Simulation summary

| crystal | space group | theory | bulk modulus −V(∂P/∂V) [GPa] |
|---|---|---|---|
| Nb9O21(PO4) | C2 | r2SCAN meta-GGA | 168 |
| orthorhombic PdS2 | Pbca | r²SCAN+rVV10 | 34.7 |
| Mo2Cr3C2 | C2/m | r2SCAN meta-GGA | 278 |
| Sr2TiO(AsO4)2 | Cc | r2SCAN meta-GGA | 92.8 |
| AgVO2F2 | P21/m | r2SCAN meta-GGA | 49.5 |
| Nb3AsP6O24 | R3 | r2SCAN meta-GGA | 52.2 |
| CuAlSiSe4 | I-4 | r2SCAN meta-GGA | 45.1 |
| Sc2Zr2O7 | C2/m | r2SCAN meta-GGA | 103 |